{"compound": "rhodium thermal ALD on Rh(100), metal precursor [RhCl(CO)2]2, co-reactant B2H6", "system": "doses: 10 Pa for 2 s then 100 Pa for 10 s, with 5 s purges", "method": "a mean-field microkinetic model on RPBE//rev-vdW-DF2 (worse than guessing on published processes)", "remark": "this model missed its lab check; the model has no sink for the precursor's carbon, so any that stays limits growth; saturation is unsure, as dense layers rebuild the surface; unlimited, CVD-like growth from an endless supply of gas; growth counts as unlimited only by its amount, and may be saturated", "net areal density of Rh atoms added per cycle at 100 °C [atoms/nm²]": 59}